Calculated properties

- hydroxylated (001)-oriented monoclinic ZrO<sub>2</sub> with 7.5 bridging OH nm⁻², plus 7.5 adsorbed HF nm⁻², 1.07 nm² surface cell: r2SCAN+rVV10 (remark: a rebuilt layer, which a real surface needn't reach) mean QTAIM (Bader) atomic charge in the starting surface, surface Zr subsequently bonded to 1 added F 2.67 e, mean QTAIM (Bader) atomic charge of surface Zr in the modified surface, 1 added F attached 2.73 e, average backbond length to O before the modification for surface Zr bound to 1 of the added F (intact backbonds only) 2.157 angstrom, final mean length of surviving Zr–O back bonds at surface Zr coordinated by 1 added F 2.186 angstrom
- initially unpassivated palladium (100) surface with chlorine adsorbed to an areal density of 0.8 atoms/nm², 1.21 nm² surface cell: r2SCAN+rVV10 (remark: its electronic state is in doubt; r2SCAN+rVV10's magnetism here may be an artefact) mean QTAIM (Bader) atomic charge in the starting surface, surface Pd subsequently bonded to 1 added Cl -0.03 e, mean QTAIM (Bader) atomic charge of surface Pd in the modified surface, 1 added Cl attached 0.07 e, mean Pd–Pd back-bond length before modification, for back bonds that stay intact, surface Pd bonded to 1 of the added Cl 2.745 angstrom, post-modification average Pd–Pd back-bond distance (unbroken bonds) at surface Pd sites with 1 added Cl 2.769 angstrom
- initially unpassivated gold (111) surface with chlorine adsorbed to an areal density of 10.3 atoms/nm², 0.87 nm² surface cell: r2SCAN+rVV10 (remark: a rebuilt layer, which a real surface needn't reach) average Bader atomic charge before the modification, for lifted surface Au bonded to 4 of the added Cl -0.04 e, ⟨q<sub>Bader</sub>⟩ after modification, lifted surface Au bonded to 4 added Cl 0.84 e
- 4H-polytype SiC(000-1) with a single H on each top C atom, after it has adsorbed 8.1 H per nm², 0.98 nm² surface cell: r2SCAN+rVV10 (remark: a rebuilt layer, which a real surface needn't reach; on the hexagonally stacked one of this polytype's two terraces) average Bader atomic charge before the modification, for lifted surface Si bonded to 3 of the added H 2.91 e, ⟨q<sub>Bader</sub>⟩ after modification, lifted surface Si bonded to 3 added H 2.80 e, Si–C bond length before modification, averaged over the intact back bonds of raised surface Si bonded to 3 added H 1.873 angstrom, mean d(Si–C) of intact back bonds after modification (lifted surface Si bearing 3 added H) 1.862 angstrom
- initially bare GaAs(110), after adsorbing 8.9 O per nm², 1.35 nm² cell: r2SCAN+rVV10 (remark: a rebuilt layer, which a real surface needn't reach) average Bader atomic charge before the modification, for lifted surface As bonded to 2 of the added O -0.63 e, ⟨q<sub>Bader</sub>⟩ after modification, lifted surface As bonded to 2 added O 1.52 e
- amorphous Si2N2O with 1.7 NH2, 3.4 OH and 3.4 NH per nm², after adsorbing 3.4 HF per nm², 1.18 nm² cell: r2SCAN+rVV10 (remark: a rebuilt layer, which a real surface needn't reach; one patch of a glass that a learned potential made; the starting surface has a lower form) mean QTAIM (Bader) atomic charge in the starting surface, surface N subsequently bonded to 1 added H -2.38 e, mean QTAIM (Bader) atomic charge of surface N in the modified surface, 1 added H attached -2.02 e, average backbond length to Si before the modification for surface N bound to 1 of the added H (intact backbonds only) 1.746 angstrom, final mean length of surviving N–Si back bonds at surface N coordinated by 1 added H 1.703 angstrom
- HF/hexagonal La<sub>2</sub>O<sub>3</sub>(0001) at 7.5 HF nm⁻², from the clean surface, 1.20 nm² surface cell: r2SCAN+rVV10 (remark: a rebuilt layer, which a real surface needn't reach) average Bader atomic charge before the modification, for lifted surface O bonded to 1 of the added H -1.43 e, ⟨q<sub>Bader</sub>⟩ after modification, lifted surface O bonded to 1 added H -1.32 e, O–La bond length before modification, averaged over the intact back bonds of raised surface O bonded to 1 added H 2.720 angstrom, mean d(O–La) of intact back bonds after modification (lifted surface O bearing 1 added H) 2.636 angstrom
- initially unpassivated molybdenum (211) surface with sulfur adsorbed to an areal density of 2.1 atoms/nm², 0.97 nm² surface cell: r2SCAN+rVV10 (remark: r2SCAN+rVV10's magnetism here may be an artefact) mean QTAIM (Bader) atomic charge in the starting surface, surface Mo subsequently bonded to 1 added S -0.05 e, mean QTAIM (Bader) atomic charge of surface Mo in the modified surface, 1 added S attached 0.15 e, mean Mo–Mo back-bond length before modification, for back bonds that stay intact, surface Mo bonded to 1 of the added S 2.679 angstrom, post-modification average Mo–Mo back-bond distance (unbroken bonds) at surface Mo sites with 1 added S 2.689 angstrom
- initially bare rutile GeO2(110), after replacing 0.9 O per nm² by S, 1.07 nm² surface cell: r2SCAN+rVV10 (remark: sensitive to the slab's thickness) mean QTAIM (Bader) atomic charge in the starting surface, surface Ge subsequently bonded to 1 added S 2.56 e, mean QTAIM (Bader) atomic charge of surface Ge in the modified surface, 1 added S attached 2.34 e, average backbond length to O before the modification for surface Ge bound to 1 of the added S (intact backbonds only) 1.935 angstrom, final mean length of surviving Ge–O back bonds at surface Ge coordinated by 1 added S 1.937 angstrom
- ZrN(100) slab, initially bare, with H surface coverage of 2.4 atoms per square nanometre, 0.84 nm² surface cell: r2SCAN+rVV10 mean QTAIM (Bader) atomic charge in the starting surface, surface Zr subsequently bonded to 1 added H 1.99 e, mean QTAIM (Bader) atomic charge of surface Zr in the modified surface, 1 added H attached 2.15 e, average backbond length to N before the modification for surface Zr bound to 1 of the added H (intact backbonds only) 2.268 angstrom, final mean length of surviving Zr–N back bonds at surface Zr coordinated by 1 added H 2.321 angstrom
- initially bare α-Al2O3(1-102), after adsorbing 8.2 HF per nm², 1.22 nm² cell: r2SCAN+rVV10 mean QTAIM (Bader) atomic charge in the starting surface, surface O subsequently bonded to 1 added H -1.70 e, mean QTAIM (Bader) atomic charge of surface O in the modified surface, 1 added H attached -1.54 e, average backbond length to Al before the modification for surface O bound to 1 of the added H (intact backbonds only) 1.845 angstrom, final mean length of surviving O–Al back bonds at surface O coordinated by 1 added H 1.958 angstrom
- initially clean rutile SnO<sub>2</sub>(110) with 2.3 O atoms per nm² each replaced by 2 F atoms, 1.29 nm² surface cell: r2SCAN+rVV10 (remark: sensitive to the slab's thickness) mean QTAIM (Bader) atomic charge in the starting surface, surface Sn subsequently bonded to 1 added F 2.55 e, mean QTAIM (Bader) atomic charge of surface Sn in the modified surface, 1 added F attached 2.63 e, average backbond length to O before the modification for surface Sn bound to 1 of the added F (intact backbonds only) 2.081 angstrom, final mean length of surviving Sn–O back bonds at surface Sn coordinated by 1 added F 2.069 angstrom